First-principles data

Formula	Symmetry	Functional	Result
ordered ZnSe₀.₅S₀.₅	P4̄m2	harmonic phonons in HSE06 (as a correction to r2SCAN's)	mean phonon frequency by HSE06 181 cm⁻¹; zero-point energy by HSE06 33.7 meV per atom; lowest frequency by HSE06 among the waves that double the primitive cell (negative if imaginary) 59.2 cm⁻¹; top of the phonon spectrum by HSE06 322 cm⁻¹
Ti3SnO8	P2	harmonic phonons in HSE06 (as a correction to r2SCAN's)	mean phonon frequency by HSE06 398 cm⁻¹; zero-point energy by HSE06 74.0 meV per atom; lowest phonon among the waves that double the cell (negative if imaginary) by HSE06 82 cm⁻¹; top of the phonon spectrum by HSE06 841 cm⁻¹; root-mean-square displacement of Ti along one axis at 0 K by HSE06 0.0389 Å; mean force constant of Ti by HSE06 337 N/m
TmSc(BO3)2	R-3	harmonic phonons in HSE06 (as a correction to r2SCAN's)	mean phonon frequency by HSE06 525 cm⁻¹; zero-point energy by HSE06 97.6 meV per atom; lowest phonon among the waves that double the cell (negative if imaginary) by HSE06 66 cm⁻¹; highest phonon by HSE06 1401 cm⁻¹
MnGa₄O₈	C2/m	harmonic phonons in HSE06 (as a correction to r2SCAN's, with PBEsol+U's Born charges)	mean phonon frequency by HSE06 408 cm⁻¹; zero-point energy by HSE06 75.8 meV per atom; lowest phonon among the waves that double the cell (negative if imaginary) by HSE06 64 cm⁻¹; top of the phonon spectrum by HSE06 826 cm⁻¹; root-mean-square displacement of Ga along one axis at 0 K by HSE06 0.0356 Å; mean force constant of Ga by HSE06 330.2 N/m
Mg2CdO3	P-3m1	harmonic phonons in HSE06 (as a correction to r2SCAN's)	mean phonon frequency by HSE06 328.7 cm⁻¹; zero-point energy by HSE06 61.1 meV per atom; lowest phonon among the waves that double the cell (negative if imaginary) by HSE06 68 cm⁻¹; highest phonon by HSE06 651 cm⁻¹
calcite-type AlBO₃	R3̄c	harmonic phonons in HSE06 (as a correction to r2SCAN's)	mean phonon frequency by HSE06 618.5 cm⁻¹; zero-point energy by HSE06 115.0 meV per atom; lowest phonon among the waves that double the cell (negative if imaginary) by HSE06 198 cm⁻¹; highest phonon by HSE06 1470 cm⁻¹
DyAlO₃ perovskite	-	harmonic phonons in HSE06 (as a correction to r2SCAN's)	mean phonon frequency by HSE06 399.6 cm⁻¹; zero-point energy by HSE06 74.3 meV per atom; lowest phonon among the waves that double the cell (negative if imaginary) by HSE06 79 cm⁻¹; highest phonon by HSE06 757 cm⁻¹
MoO₃	Pbcn	harmonic phonons in HSE06 (as a correction to r2SCAN's)	mean phonon frequency by HSE06 414 cm⁻¹; zero-point energy by HSE06 77.0 meV per atom; lowest phonon among the waves that double the cell (negative if imaginary) by HSE06 29 cm⁻¹; top of the phonon spectrum by HSE06 1081 cm⁻¹; mean force constant of O by HSE06 281 N/m; mean frequency of O's phonons by HSE06 454 cm⁻¹